DFT results

TaBiO₅ [C2/c]; DFT-r2SCAN; D_calc: 6.546 g/cm³; average nearest-neighbour interatomic distance: 1.904 angstrom; unit-cell parameter a: 7.222 angstrom; b: 9.465 angstrom; lattice parameter c: 7.536 angstrom; angle β between the conventional lattice vectors a and c: 112.2 deg
Cu₂GeCl₆ [R3̄]; HSE06+D3; theoretical VBM–CBM gap: 2.10 eV
LiMn2GaO4 [I-42m]; MACE-MPA-0 (machine-learned potential) (remark: not the ground state); elastic stiffness constant C44: 57.58 GPa; ν_VRH: 0.330; polycrystalline longitudinal sound velocity: 5.949 km s⁻¹; transverse sound velocity vt of the polycrystalline aggregate: 2.999 km s⁻¹; elastic-constant Debye temperature TD: 426.8 K
Pd₄Al₃In₅ [P4̄3m]; TM; formation enthalpy: -0.35 eV per atom
HfCo₂Si₂ [I4/mmm]; revTPSS; density of electronic states g(E) within roughly 0.2 eV on either side of the Fermi level: 0.474 states/eV per atom
Sb₂S₂Se [R3̄m], at 3 GPa; r²SCAN+D3(BJ); relative volume variation: -6.497 %
Ba₃CdN₂O [P4/mmm]; OFR2; theoretical VBM–CBM gap: 0.45 eV
SnInPSe [P3m1]; r²SCAN+D3(BJ); formation enthalpy: -0.30 eV per atom
AlBP2 [P3m1], on the lattice of GaBP2; DFT-HSE06 (remark: without LO-TO splitting); highest-frequency Γ mode without LO–TO splitting: 762 cm^-1
Ag₂InGaBr₄I₄ [P1]; r²SCAN+D3(BJ)-ATM (remark: doubtful: it includes the strain energy of another functional's geometry); formation enthalpy: -0.85 eV per atom
SnGe₃ [P3m1], ε_[112̄0] = -1%, uniaxial; DFT-r2SCAN; density of electronic states g(E) within roughly 0.2 eV on either side of the Fermi level: 0.048 states/eV per atom; elastic strain energy: 0.960 meV per atom; applied uniaxial stress (σ > 0 for tension): -1.082 GPa
RbRaF₆ [Pm3̄]; DFT-PBEsol; lowest ω_opt(Γ) (< 0 if imaginary): 67.35 cm^-1
In₄S₅Te [C2/m]; DFT-PBEsol; Hill-averaged shear modulus GH: 23.50 GPa; Young's modulus E in the Hill approximation: 60.68 GPa; ν_VRH: 0.291; polycrystalline longitudinal sound velocity: 3.940 km s⁻¹; transverse sound velocity vt of the polycrystalline aggregate: 2.140 km s⁻¹; elastic-constant Debye temperature TD: 245.8 K
Ir₂Ru [Immm]; DFT (LDA); V/N: 13.6 Å^3/atom
VCr [Pm3̄m]; DFT-r2SCAN; V/N: 12.1 Å^3/atom
Mg2Co3As [R-3m]; SevenNet-0 (machine-learned potential); V/N: 13.7 Å^3/atom
LaNiSiN [P4/nmm]; DFT-r2SCAN; K0: 148 GPa
InAl4P2As3 [R3m]; DFT (LDA); theoretical direct band gap: 1.050 eV
InAl₄PSb₄ [R3m], at the lattice parameters of GaAl₄PSb₄; MACE-MPA-0 (machine-learned potential); lowest ω_opt(Γ) (< 0 if imaginary): 29.30 cm^-1
zinc titanium nitride (ZnTiN₂) [I4̄2d], (001) plane strained biaxially by +3%; SG4; V/N: 12.0 Å^3/atom
CdSn3Te4 [P4/mmm]; DFT-HSE06; density of electronic states g(E) within roughly 0.2 eV on either side of the Fermi level: 0.113 states/eV per atom; Hill-averaged shear modulus GH: 25.27 GPa; Young's modulus E in the Hill approximation: 63.95 GPa; elastic stiffness constant C11: 76.55 GPa; elastic stiffness constant C12: 43.52 GPa; elastic stiffness constant C13: 13.92 GPa
IrPt₂Al₂ [P3̄m1], at 5 GPa; PET-OMAD-S (machine-learned potential) (remark: without LO-TO splitting); highest-frequency Γ mode without LO–TO splitting: 381 cm^-1
TiPtAg [I4mm], at the lattice parameters of TiNiAg; DFT-HSE06 (remark: without LO-TO splitting); highest-frequency Γ mode without LO–TO splitting: 284 cm^-1
Hf₂AlO [P6₃/mmc]; MACE-MPA-0 (machine-learned potential); Hill-averaged shear modulus GH: 59.93 GPa; Young's modulus E in the Hill approximation: 158.4 GPa; elastic stiffness constant C11: 196.4 GPa; elastic stiffness constant C12: 106.8 GPa; elastic stiffness constant C13: 129.2 GPa; elastic stiffness constant C33: 218.0 GPa